First-principles data

| Crystal | Space group | Functional | Ratio of bulk to shear moduli (K/G) | v$_l$ [km/s] | Transverse acoustic velocity [km/s] | Average speed of sound [km/s] | Characteristic Debye temperature Θ [K] | Theoretical minimum κ$_L$ [W/mK] |
|---|---|---|---|---|---|---|---|---|
| strontium iron tungstate | No. 14 | r²SCAN+U | 2.73 | 5.64 | 2.80 | 3.14 | 401 | 1.1 |
| Ca$_2$GeSe$_4$ | No. 40 | r²SCAN+rVV10 | 2.12 | 3.77 | 2.03 | 2.26 | 227 | 0.50 |